Simulation summary

We ran DFT-r2SCAN on orthorhombic V2PdPt3 intermetallic (Pmm2) and found that its elastic stiffness constant C11 is 418 GPa, its elastic stiffness constant C12 is 147 GPa, its elastic stiffness constant C13 is 90.9 GPa, its elastic stiffness constant C22 is 327 GPa, its elastic stiffness constant C23 is 211 GPa and its elastic stiffness constant C33 is 365 GPa.